Calculated properties

r2SCAN + one-dimensional multiphonon theory with HSE06 coupling run on beta-Si3N4 (space group P63/m), C on N's site next to a vacancy of N, on the N site with 3 Si neighbours at a mean 1.73 Å and the N site with 3 Si neighbours at a mean 1.74 Å, net spin 1 μB at charge -1 and 0 μB at charge -2, in a metastable form at charge -2 (remark: the pair isn't bound at some charges; from an extrapolated curve; other routes probably dominate; such values missed their lab check badly, and real capture can be far faster) finished: direct multiphonon hole capture cross-section at room temperature, charge state -2 = 3e-22 cm²
DD-r2SCAN + one-dimensional multiphonon theory with HSE06 coupling run on ferroelectric orthorhombic HfO2, strontium substitutional on hafnium, μ_tot(q = +1) = 1 μB, μ_tot(q = 0) = 0 μB (remark: the same atoms are lower as another defect; from an extrapolated curve; near or past the s-wave limit, so it only shows fast capture; such values missed their lab check badly, and real capture can be far faster) finished: direct multiphonon hole capture cross-section at room temperature, charge state 0 = 2.6e-14 cm²
HISS + one-dimensional multiphonon theory with HSE06 coupling run on GaN, defect pair of a missing gallium atom and interstitial fluorine, μ_tot(q = 0) = 2 μB, μ_tot(q = -1) = 1 μB (remark: the same atoms are lower as another defect; the spin is unsure; from an extrapolated curve; other routes probably dominate; such values missed their lab check badly, and real capture can be far faster) finished: direct multiphonon hole capture cross-section at room temperature, charge state -1 = 4.6e-20 cm²
r2SCAN + one-dimensional multiphonon theory with HSE06 coupling run on Si, defect pair of a substitutional indium dopant and interstitial oxygen, μ_tot(q = 0) = 1 μB, μ_tot(q = -1) = 0 μB (remark: the pair isn't bound at some charges; one vibration describes it poorly; from an extrapolated curve; near or past the s-wave limit, so it only shows fast capture; such values missed their lab check badly, and real capture can be far faster) finished: direct multiphonon hole capture cross-section at room temperature, charge state -1 = 6e-13 cm²
DD-r2SCAN + one-dimensional multiphonon theory with HSE06 coupling run on HfZrO4 (space group Pc), Ga on Hf's site next to a vacancy of O, on the O site with 2 Hf + 1 Zr neighbours at a mean 2.11 Å, net spin 0 μB at charge +1 and 1 μB at charge 0, in a metastable form at charge +1 (remark: one charge is never the lowest (negative U); such values missed their lab check badly, and real capture can be far faster) finished: direct non-radiative multiphonon capture cross-section for electrons at room temperature, defect initially in charge state +1 = 1.3e-15 cm²
r2SCAN + one-dimensional multiphonon theory with HSE06 coupling run on AlN, phosphorus substitutional on aluminum, N↑ − N↓ equivalent to 1 μB at q = +1 and 0 μB at q = 0, higher-lying local minimum at q = 0 (remark: one charge is never the lowest (negative U); the carrier changes its orbital on the way; one vibration describes it poorly; from an extrapolated curve; such values missed their lab check badly, and real capture can be far faster) finished: direct non-radiative multiphonon capture cross-section for electrons at room temperature, defect initially in charge state +1 = 6.4e-14 cm²